Simulation summary

r2SCAN+rVV10 predicts that CsTaTe3 (P63/mmc) has a calculated band gap of 0.0 eV. DFT-PBEsol predicts that ordered Si0.5Ge0.5 (P3m1) (+1.5% biaxial strain in the (0001) plane) has a strain energy Es of 5.674 meV atom⁻¹ and a direction-averaged in-plane stress σip (positive for tension) of 2.761 GPa. PET-MAD-S 1.6 (machine-learned potential) gives Al5P3As2 (R3m) (remark: without LO-TO splitting) a maximum zone-center phonon frequency (no LO-TO splitting) of 465 1/cm. DFT-PBEsol gives Cu2CdTiS4 (I-42m) an a of 5.437 angstrom, a lattice constant c of 10.55 angstrom, a mass per unit volume of 4.424 g cm⁻³, an average nearest-neighbour interatomic distance of 2.306 angstrom, a shortest Cd–neighbor distance in the first coordination shell of 2.512 angstrom and a distance from Cd to its farthest first-shell neighbor of 2.512 angstrom.